## InSc in No. 123
DFT-PBEsol results
C13: 64.44 GPa
C33: 102.6 GPa
C44: 61.40 GPa
isotropic Poisson ratio (VRH): 0.271
longitudinal acoustic velocity (polycrystalline average): 4.559 km/s
transverse sound velocity v$_{t}$ of the polycrystalline aggregate: 2.555 km/s

## Ti$_{5}$Ru in No. 65, +1% uniaxial strain along [100]
DFT-r2SCAN results
lowest optical phonon frequency at Γ (imaginary shown as negative): 116.2 cm⁻¹

## Ti$_{3}$Ni$_{2}$Ga in No. 123
PET-OMat-S (machine-learned potential) results
bulk modulus B: 129 GPa

## YMoO4 in C2/c
DFT-r2SCAN results
density: 5.660 g cm⁻³
mean nearest-neighbour distance: 1.937 Å
a-axis length: 6.953 Å
b lattice parameter: 11.01 Å
c-axis length: 5.057 Å
lattice angle β of the conventional cell: 131.0 degrees

## Nb$_{2}$WRuC$_{4}$ in No. 156
DFT-r2SCAN results
density: 9.959 g cm⁻³
mean nearest-neighbour distance: 2.175 Å
a-axis length: 2.966 Å
c-axis length: 11.35 Å
mean bond length between the Ru site and its 6 nearest neighbours: 2.182 Å

## Ta$_{3}$Pd in No. 223
PBEsol+DMFT results
maximum PM-phase persistent d-shell moment: 0.010 Bohr magnetons
largest instantaneous d-shell moment m$_{inst}$: 0.893 Bohr magnetons
quasiparticle mass renormalisation: 1.007

## CdZn$_{3}$Te$_{4}$ in No. 160, +4.5% uniaxial strain along [11-20]
PBE0 results
computed smallest direct gap: 2.399 eV

## Mg$_{5}$SSe$_{4}$ in No. 71, at 4 GPa
DFT-r2SCAN results
remark: without LO-TO splitting
highest-frequency Γ mode without LO–TO splitting: 338 cm⁻¹

## Ni$_{2}$In$_{2}$Sb in No. 164
DFT-PBEsol results
mean atomic volume: 17.8 Å3/atom

## ZnBeSi$_{2}$As$_{4}$ in No. 82
DFT-PBEsol results
elastic Debye temperature θ$_{D}$: 410.1 K

## Zr$_{5}$Ru$_{3}$ in No. 123
MACE-MPA-0 (machine-learned potential) results
bulk modulus B: 164 GPa

## KRbI$_{2}$O$_{6}$ in No. 6
DFT-HSE06 results
a-axis length: 4.521 Å
b lattice parameter: 6.369 Å
c-axis length: 6.504 Å
density: 4.206 g cm⁻³
mean nearest-neighbour distance: 2.045 Å
lattice angle β of the conventional cell: 90.81 degrees